DFT results

- a single Si adatom on W(100): transition-state theory on r2SCAN+rVV10 (remark: this method missed its lab check on barriers; the slab's magnetism may be an artefact) adatom hop rate per path along the second-easiest diffusion direction at 25 °C 1.9e-25 s⁻¹, adatom hop rate per path along the second-easiest diffusion direction at 100 °C 6.9e-18 s⁻¹, adatom hop rate per path along the second-easiest diffusion direction at 250 °C 2.9e-09 s⁻¹, adatom hop rate per path along the second-easiest diffusion direction at 400 °C 0.00018 s⁻¹